AlVSe₂S₂ in Pm, freestanding sheet, 2-layer
functional: PBE+D3(BJ)
net spin moment: 0.1 μB/atom

FeCoB2 in Amm2, (010) surface, 7.2 Å film
functional: PBE
net spin moment: 0.4 μB/atom

Mg2MnB6 in C2/m, (001) surface, 6.1 Å film
functional: PBEsol
net spin moment: 0.2 μB/atom

CrPI in R3m, freestanding sheet, 2-layer
functional: LDA
net spin moment: 0.7 μB/atom

CrSn₂ in P6₂22, (0001) surface, film 7.4 angstroms in thickness
functional: PBEsol
net spin moment: 1.1 μB/atom

La₄Mn₂FeCoSn₄ in I-42m
functional: PBE
net spin moment: 0.8 μB/atom

Ni
functional: AM05
net spin moment: 0.6 μB/atom
experimental value: saturation moment per atom 0.6 μB (bulk value)

RuCo₄ in C2/m, (001) surface, film 10.5 angstroms in thickness
functional: PBEsol
remark: doubtful
net spin moment: 1.2 μB/atom